First-principles data

PBEsol ΔSCF on r2SCAN+rVV10 geometries predicts that an N atom (in C8H24HfN4; bonded to 2 C and Hf, and to Ge of the surface) of reacted Hf(NMe2)4 (turned into C8H24ClHfN4 (with Cl from the slab, on Ge)) on Ge(100)-(2×1), with one Cl on each dimer atom (coverage 0.78 per nm²) (remark: not checked against measurements; other products may be lower) has a N 1s binding energy shift relative to N bonded to 2 C and one Hf in gas-phase TDMAH of 1.28 eV.
HSE06 ΔSCF on r2SCAN+rVV10 geometries gives an N atom (in C12H33HfN4; bonded to 2 C and Hf; one of 2 alike) of reacted Hf(NEtMe)4 (turned into C12H33HfN4 (with H from the slab, on Ga and O)) on OH-terminated amorphous InGaZnO<sub>4</sub> (6.9 OH nm⁻²) (θ = 0.43 nm⁻²) (remark: not checked against measurements; one small patch, and a learned potential made the glass; the surface is metastable, as it has a lower form; other products may be lower) a N 1s core-electron binding energy (CEBE) relative to that of N with 2 C and one Hf as bonded neighbors in the free TEMAH molecule of -0.73 eV.
r2SCAN ΔSCF on r2SCAN+rVV10 geometries gives an N atom (bonded to 2 C and Hf; one of 4 alike) of intact adsorbed Hf(NMe2)4 on AlN(10-10) with 1 ML of OH on Al and 1 ML of H on N (1 ML = one per top-layer atom of that element) (θ = 1.08 nm⁻²) (remark: not checked against measurements; the surface is metastable, as it has a lower form; at best metastable, as a reacted form is lower) a N 1s binding energy shift relative to N bonded to 2 C and one Hf in gas-phase TDMAH of -1.06 eV, an initial-state (IS) shift of the N 1s core-electron binding energy from that of N attached to 2 C and Hf in gaseous Hf[N(CH₃)₂]₄ of -0.20 eV and a N 1s binding-energy shift due to final-state effects, relative to nitrogen bonded to 2 C and Hf in gaseous tetrakis(dimethylamido)hafnium of -0.86 eV.
HSE06 ΔSCF on r2SCAN geometries predicts that interstitial hydrogen neighboring a nitrogen substitutional on oxygen in α-quartz GeO<sub>2</sub> (P3<sub>1</sub>21) (charge 0, atom: N with 1 H at 1.02 Å and 2 Ge at 1.81 Å, part of the defect) (remark: such values missed their lab check) has a N 1s BE shift referenced to the nitrogen-on-oxygen defect with charge -1 of 2.73 eV.